Calculated properties

At the r²SCAN level, the Ca3Ni4Ga4 (110) surface [No. 217] (outermost layer half a plane of Ca, subsurface Ga) shows a work function Φ of 2.74 eV. At the r²SCAN+rVV10 level, the Bi3InSn2Se8 (010) surface [No. 12] (outermost layer Bi3InSn2Se8, subsurface Bi3InSn2Se8) shows a tensile surface stress τ averaged over in-plane directions of 0.7 N/m. According to r²SCAN, a disordered solid solution of Cr3.75W1.25Si3 [No. 140] has a ΔE_mix of 6.8 meV/atom, an Ω (regular solution model) of 0.058 eV per shared site, a D_calc of 8.18 g/cm³ and a unit-cell volume increase over the Vegard value of 1.8 %. According to r²SCAN, Vac(O)-mediated S(O) diffusion in MgO (charge state +2) has a 3D migration energy barrier Em of 2.45 eV and a highest transition-state energy among solute hops of 1.99 eV.